Simulation summary

compound; symmetry; case; method; remark; result
bixbyite In2O3; -; titanium substitutional on indium complexed with a zinc substitutional on indium, charge +1, spin 1/2, on the In site with 6 O at a mean 2.19 Å and the In site with 6 O at a mean 2.19 Å, about C1 symmetry, nucleus: In with 6 O at 2.12 to 2.26 Å, 2.26 Å from the atom with the most spin; hybrid DFT (HSE06); a lower, rearranged state exists; "¹¹⁵In nuclear quadrupole coupling constant 175 MHz; ηQ 0.51; ∫(ρ↑ − ρ↓) dV over the atom's Voronoi cell -0.005 electrons; net s-electron spin within the atom's projector augmented-wave sphere -0.002 electrons; atomic p spin population ρp (PAW sphere) -0.005 electrons; d-orbital spin population in the atom's PAW sphere -0.001 electrons"
ZnGaInO4; P2/m; rhodium substitutional on gallium, Ga and Zn ordered in rows, charge -1, spin 1/2, about Cs symmetry, nucleus: In with 6 O at 2.15 to 2.23 Å, 3.63 Å from the atom with the most spin, mean of 2 alike; PBEsol on HSE06 geometries; -; "¹¹⁵In nuclear quadrupole coupling constant 164 MHz; ∫(ρ↑ − ρ↓) dV over the atom's Voronoi cell -0.001 electrons"
monoclinic HfO2; P21/c; In on Hf's site next to Zr on Hf's site, charge 0, spin 1/2, about C1 symmetry, nucleus: In with 7 O at 2.09 to 2.49 Å, part of the defect, 2.49 Å from the atom with the most spin; PBEsol on HSE06 geometries; -; "¹¹⁵In nuclear quadrupole coupling constant 150 MHz; ∫(ρ↑ − ρ↓) dV over the atom's Voronoi cell 0.003 electrons"